According to PBE0-D3(BJ)//ωB97X-D3(BJ), gaseous TaH3 (name: tantalum trihydride) (remark: the singlet is spin-contaminated, so the true gap is probably about twice this) has an electronic energy of the singlet state with respect to the triplet state of 0.26 eV.